Calculated properties

* Sr₅Si₂P₆ (space group Pbam), at 600 K: r²SCAN+rVV10 median speed of heat-carrying phonons along the lowest-κ direction 2.2 km s⁻¹, median phonon lifetime (heat-carrying modes, minimum-κ direction) 6.8 ps
* Fe(SeO4)F (space group C2/c), at 600 K: r²SCAN+U median group velocity vg of the heat carriers in the direction of maximum thermal conductivity 2.4 km s⁻¹, median relaxation time of heat-carrying phonons along the highest-κ direction 1.7 ps
* NbCaSbO₆ (space group P3̄1c), at 300 K: DFT-r2SCAN median group velocity vg of the heat carriers in the direction of maximum thermal conductivity 2.6 km s⁻¹, median relaxation time of heat-carrying phonons along the highest-κ direction 8.7 ps
* Mn₄SrO₈ (space group C2/m), at 300 K: r²SCAN+U median speed of heat-carrying phonons along the lowest-κ direction 2.6 km s⁻¹, median phonon lifetime (heat-carrying modes, minimum-κ direction) 16 ps
* CaAu2(SO4)4 (space group C2/m), at 300 K: DFT-r2SCAN median speed of heat-carrying phonons along the lowest-κ direction 1.4 km s⁻¹, median phonon lifetime (heat-carrying modes, minimum-κ direction) 7.0 ps
* YWN3 (space group C2/c), at 300 K: DFT-r2SCAN median group velocity vg of the heat carriers in the direction of maximum thermal conductivity 2.1 km s⁻¹, median relaxation time of heat-carrying phonons along the highest-κ direction 14 ps
* CaNi₂O₅ (space group Pmmn), at 300 K: r²SCAN+U median speed of heat-carrying phonons along the lowest-κ direction 2.3 km s⁻¹, median phonon lifetime (heat-carrying modes, minimum-κ direction) 11 ps
* Cu₂Sr₂TeO₆Br₂ (space group P2₁/c), at 600 K: DFT-r2SCAN median speed of heat-carrying phonons along the lowest-κ direction 1.4 km s⁻¹, median phonon lifetime (heat-carrying modes, minimum-κ direction) 5.9 ps